a-WO₃ (4.1 OH/nm², model of W native oxide) vs. a-SiO₂ (4.1 OH/nm²), initial uptake of tricarbonyl(trimethylenemethane)ruthenium with no inhibitor, precursor partial pressure 10 Pa | transition-state theory on r2SCAN+rVV10 (no better than guessing on published processes) (remark: this method missed its lab check on sticking probabilities; first steps on ideal surfaces, not a film's selectivity; one patch of a glass that a learned potential made; the reference surface relaxed to a lower form; the slab has a lower form; this approach missed its lab check on selectivity) | log10 of the uptake rate on oxidised W over that on SiO₂ at 150 °C: 0.4